Q: What does DFT-r2SCAN give for Y3NiPd2In3 [P-62m, No. 189]?
A: The unscreened plasma energy of free electrons is 3.76 eV, the least unscreened plasma energy over polarisations is 3.03 eV, the lowest plasmon is 13.08 eV, the sunlight absorbed by an opaque piece is 44 %, the daylight through a 10 nm film is 24 % and the width of hyperbolic range is 0.00 eV.

Task: estimate the r²SCAN+rVV10 result for Tl3Er3ZrSe8 [R-3m, No. 166] (remark: 4f levels left out).
Answer: energy above hull 11 meV/atom, density 7.03 g/cm³ and formation energy with spin-orbit coupling -1.555 eV/atom

Q: What does DFT-r2SCAN give for MgPd2Al2 [P4/mbm, No. 127]?
A: The shear modulus is 54.9 GPa, the Young's modulus is 144 GPa, the Poisson ratio is 0.31, the density is 6.15 g/cm³, the hydrostatic bulk modulus is 128 GPa and the universal anisotropy index is 0.07.

Q: What does DFT-r2SCAN give for TiMnCo2Ir2Ga2 [P-4m2]?
A: The formation energy is -0.58 eV per atom.